Computed values

a-InGaZnO4 at a low density of 4.75 g/cm³, O atom (of a hydroxyl; neighbours Zn at 2.11 Å (which has 4 O), In at 2.24 Å (5 O), Zn at 2.25 Å (4 O); H at 0.975 Å; 0.98 Å from the defect) at interstitial H (charge +1; as a hydroxyl; nearest metals Zn at 2.4 Å, Zn at 2.4 Å, Ga at 2.7 Å, In at 2.9 Å and Zn at 3.4 Å)
functional: DFT-r2SCAN
remark: not checked against measurements; a learned potential made the glass; without the cell's charged background, about 0.2 eV higher per unit of positive charge; with the core hole its sign may differ
initial-state oxygen 1s core-electron binding energy minus its mean value in the film without defects: 0.96 eV
initial-state contribution to the O 1s binding energy shift, referenced to the same atom with no defect present: 1.51 eV

amorphous oxide with a metal composition of In:Ga:Zn = 4:2:3, O atom (bonded to 3 In and 1 Zn; 3.88 Å from the defect) at interstitial H (charge -1; as a hydroxyl; nearest metals In at 2.4 Å, In at 2.5 Å, Ga at 2.9 Å, Ga at 2.9 Å and In at 3.1 Å)
functional: DFT-r2SCAN
remark: not checked against measurements; a learned potential made the glass; it may ionize in a larger cell; metals trap two of the electrons, and in HSE06 such forms are almost never as stable as charge +1; includes a lasting rearrangement of the glass; without the cell's charged background, about 0.2 eV higher per unit of positive charge; with the core hole its sign may differ
initial-state oxygen 1s core-electron binding energy minus its mean value in the film without defects: -0.21 eV
initial-state contribution to the O 1s binding energy shift, referenced to the same atom with no defect present: 0.12 eV

amorphous In-Zn mixed oxide with a molar In-to-Zn ratio of 5:1, O atom (bonded to 3 In; 3.40 Å from the defect) at an O vacancy holding one H (charge +1; as H on metal; the missing O was bonded to 3 In and 1 Zn; nearest metals In at 2.0 Å, Zn at 2.5 Å, In at 2.6 Å, In at 2.8 Å and In at 3.0 Å)
functional: DFT-r2SCAN
remark: not checked against measurements; a learned potential made the glass; without the cell's charged background, about 0.2 eV higher per unit of positive charge; with the core hole its sign may differ
initial-state oxygen 1s core-electron binding energy minus its mean value in the film without defects: 0.15 eV
initial-state contribution to the O 1s binding energy shift, referenced to the same atom with no defect present: -0.01 eV

amorphous oxide with a metal composition of In:Ga:Zn = 2:1:1, O atom (bonded to 2 In and 2 Ga; to 3 In and 1 Ga without the defect; 3.23 Å from the defect) at interstitial H (charge -1; as a hydroxyl; nearest metals Ga at 2.4 Å, Zn at 2.6 Å, Ga at 2.6 Å, Ga at 2.6 Å and In at 2.9 Å)
functional: DFT-r2SCAN
remark: not checked against measurements; a learned potential made the glass; the structure isn't a minimum in HSE06; metals trap two of the electrons, and in HSE06 such forms are almost never as stable as charge +1; includes a lasting rearrangement of the glass; without the cell's charged background, about 0.2 eV higher per unit of positive charge; with the core hole its sign may differ
initial-state oxygen 1s core-electron binding energy minus its mean value in the film without defects: -0.07 eV
initial-state contribution to the O 1s binding energy shift, referenced to the same atom with no defect present: -0.25 eV

amorphous In-Ga-Zn oxide (In:Ga:Zn = 5:1:3), O atom (of a hydroxyl; neighbours Ga at 1.96 Å (which has 4 O), In at 2.27 Å (6 O), In at 2.30 Å (6 O); H at 1.001 Å; 1.0 Å from the defect) at interstitial H (charge +1; as a hydroxyl; nearest metals Zn at 2.4 Å, In at 2.6 Å, Ga at 2.6 Å, In at 2.8 Å and In at 3.1 Å)
functional: DFT-r2SCAN
remark: not checked against measurements; a learned potential made the glass; without the cell's charged background, about 0.2 eV higher per unit of positive charge; with the core hole its sign may differ
initial-state oxygen 1s core-electron binding energy minus its mean value in the film without defects: 1.02 eV
initial-state contribution to the O 1s binding energy shift, referenced to the same atom with no defect present: 1.05 eV

amorphous oxide with a metal composition of In:Ga:Zn = 4:1:1, O atom (bonded to 3 In; 3.81 Å from the defect) at an O vacancy holding one H (charge +1; as H on metal; the missing O was bonded to 4 In; nearest metals In at 2.0 Å, In at 2.1 Å, In at 2.2 Å, In at 2.8 Å and In at 3.7 Å)
functional: DFT-r2SCAN
remark: not checked against measurements; a learned potential made the glass; without the cell's charged background, about 0.2 eV higher per unit of positive charge; with the core hole its sign may differ
initial-state oxygen 1s core-electron binding energy minus its mean value in the film without defects: -0.09 eV
initial-state contribution to the O 1s binding energy shift, referenced to the same atom with no defect present: 0.27 eV

amorphous In-Ga-Zn oxide (In:Ga:Zn = 2:1:2), O atom (bonded to 2 In and 2 Zn; 3.59 Å from the defect) at an O vacancy holding two H (charge +2; as one H on metal and a hydroxyl; the missing O was bonded to 3 In and 1 Ga; nearest metals Ga at 1.8 Å, In at 2.3 Å, In at 2.5 Å, In at 2.5 Å and Ga at 3.6 Å)
functional: DFT-r2SCAN
remark: not checked against measurements; a learned potential made the glass; without the cell's charged background, about 0.2 eV higher per unit of positive charge; with the core hole its sign may differ
initial-state oxygen 1s core-electron binding energy minus its mean value in the film without defects: 0.32 eV
initial-state contribution to the O 1s binding energy shift, referenced to the same atom with no defect present: 0.18 eV

amorphous In-Ga-Zn oxide (In:Ga:Zn = 1:2:1), O atom (bonded to 1 In and 2 Ga; to 2 In and 2 Ga without the defect; 2.70 Å from the defect) at interstitial H (charge -1; as a hydroxyl; nearest metals Ga at 2.3 Å, In at 2.5 Å, Ga at 2.6 Å, In at 2.8 Å and Ga at 2.9 Å)
functional: DFT-r2SCAN
remark: not checked against measurements; a learned potential made the glass; it may ionize in a larger cell; metals trap two of the electrons, and in HSE06 such forms are almost never as stable as charge +1; includes a lasting rearrangement of the glass; without the cell's charged background, about 0.2 eV higher per unit of positive charge; with the core hole its sign may differ
initial-state oxygen 1s core-electron binding energy minus its mean value in the film without defects: 0.07 eV
initial-state contribution to the O 1s binding energy shift, referenced to the same atom with no defect present: -0.60 eV

amorphous In-Ga-Zn oxide (In:Ga:Zn = 1:1:4), O atom (bonded to 3 In and 1 Zn; 3.35 Å from the defect) at an O vacancy (charge +2; the missing O was bonded to 2 In and 2 Zn; nearest metals Zn at 2.4 Å, In at 2.4 Å, In at 2.4 Å, Zn at 2.9 Å and Zn at 3.4 Å)
functional: DFT-r2SCAN
remark: not checked against measurements; a learned potential made the glass; without the cell's charged background, about 0.2 eV higher per unit of positive charge; with the core hole its sign may differ
initial-state oxygen 1s core-electron binding energy minus its mean value in the film without defects: -0.06 eV
initial-state contribution to the O 1s binding energy shift, referenced to the same atom with no defect present: 0.25 eV

amorphous Ga-Zn mixed oxide with a molar Ga-to-Zn ratio of 1:1, O atom (bonded to 1 Ga and 3 Zn; to 1 Ga and 2 Zn without the defect; 3.40 Å from the defect) at interstitial H (charge -1; as a hydroxyl; nearest metals Zn at 2.5 Å, Ga at 2.6 Å, Zn at 2.6 Å, Zn at 2.6 Å and Zn at 2.6 Å)
functional: DFT-r2SCAN
remark: not checked against measurements; a learned potential made the glass; it may ionize in a larger cell; metals trap two of the electrons, and in HSE06 such forms are almost never as stable as charge +1; includes a lasting rearrangement of the glass; without the cell's charged background, about 0.2 eV higher per unit of positive charge; with the core hole its sign may differ
initial-state oxygen 1s core-electron binding energy minus its mean value in the film without defects: -0.25 eV
initial-state contribution to the O 1s binding energy shift, referenced to the same atom with no defect present: 0.17 eV

amorphous Ga2O3 (a-Ga2O3), O atom (bonded to 3 Ga; to 4 Ga without the defect; 3.63 Å from the defect) at interstitial H (charge +1; as a hydroxyl; nearest metals Ga at 2.4 Å, Ga at 2.5 Å, Ga at 3.0 Å, Ga at 3.3 Å and Ga at 3.4 Å)
functional: DFT-r2SCAN
remark: not checked against measurements; a learned potential made the glass; without the cell's charged background, about 0.2 eV higher per unit of positive charge; with the core hole its sign may differ
initial-state oxygen 1s core-electron binding energy minus its mean value in the film without defects: 0.48 eV
initial-state contribution to the O 1s binding energy shift, referenced to the same atom with no defect present: -0.06 eV

amorphous oxide with a metal composition of In:Ga:Zn = 1:1:2, O atom (bonded to 1 In, 1 Ga and 2 Zn; 3.79 Å from the defect) at an O vacancy holding one H (charge -1; as H on metal; the missing O was bonded to 2 In and 2 Zn; nearest metals Zn at 1.6 Å, In at 1.9 Å, Zn at 2.3 Å, In at 2.8 Å and Zn at 3.5 Å)
functional: DFT-r2SCAN
remark: not checked against measurements; a learned potential made the glass; metals trap two of the electrons, and in HSE06 such forms are almost never as stable as charge +1; without the cell's charged background, about 0.2 eV higher per unit of positive charge; with the core hole its sign may differ
initial-state oxygen 1s core-electron binding energy minus its mean value in the film without defects: -0.31 eV
initial-state contribution to the O 1s binding energy shift, referenced to the same atom with no defect present: -0.48 eV